Simulation summary

β-gallia in No. 12, Pb on the Ga site, 6-fold O-coordinated Ga site, mean distance 2.00 Å, total magnetic moment 0 μB for q = +1 and 1 μB for q = 0
functional: DD-r²SCAN
remark: one charge is never the lowest (negative U); such values missed their lab check
E_rel (q = +1, from the q = 0 geometry): 1.36 eV
electron–phonon coupling strength (Huang–Rhys factor) in charge state +1, from the geometry of charge state 0: 30
effective phonon energy ħΩ in charge state +1, along the +1/0 configuration coordinate: 41 meV
effective phonon energy ħΩ in charge state 0, along the +1/0 configuration coordinate: 36 meV

(101)-oriented α-cristobalite SiO₂ with a single-silanol surface concentration of 4.9 × 10¹⁴ cm⁻², Al atom (in C2H6AlO; bonded to O and C, and to 2 O of the surface) of the adsorbed product of the step O-AlMe2* + N2O → O-AlMe(OMe)* + N2 (earlier: AlMe3 monomer binds at O-H and loses Me as CH4), coverage 0.61 × 10¹⁴ cm⁻²
functional: r²SCAN on r²SCAN+rVV10 geometries
remark: the product may have lower forms
initial-state Bader charge of Al (no core hole): 2.42 e
QTAIM charge of Al in the presence of the core hole, including the hole's charge: 2.76 e
increase in the adsorbate's Bader electron population with the core hole (an overestimate of the charge transfer): 0.24

intermediate in the gas-phase formation of Rh(NH₂)₂Cl₃ from RhCl₃ and N₂H₄ via oxidative addition, singlet, with both the reactant and the product bonds
functional: r²SCAN-D4//ωB97X-D3(BJ)
remark: not checked against measurements; a ground state's spin is unsure
relative enthalpy ΔH at 298 K (isolated reactants taken as zero): -193.8 kJ mol⁻¹

gas-phase dissociative ionization e⁻ + Htriaz → (CH3)2CHNHNNC(CH3)2 + H⁺ + 2 e⁻, parent molecule: 1,3-diisopropyltriazene
functional: CCSD(T)//ωB97X-D3(BJ)
thermochemical threshold at 0 K: 16.94 eV